| Compound | Space group | lab value | Functional | Calculated energy band gap [eV] |
|---|---|---|---|---|
| MgSn3O4 | P4mm | - | HSE06@PBE | 1.71 |
| MgO | Pm-3n, #223 | MgO (rock-salt, Fm-3m): band gap 7.8 eV (approximate) | LDA | 2.80 |